Task: estimate the HSE06 result for AlGa2InSb4 (space group #25).
Answer: calculated Eg^dir 0.901 eV

Task: estimate the BEEF-vdW result for ordered W0.25Mo0.75C (space group #187).
Answer: V/N 10 Å^3/atom

Q: What does PBEsol+U give for Cs2MnF5 (space group P4/mmm)?
A: The highest spin moment of any atom is 3.783 μB.

Task: estimate the HSE06 result for V2TiCN2 (space group #8).
Answer: average DOS within approximately ±0.2 eV of the Fermi level 0.234 states/eV per atom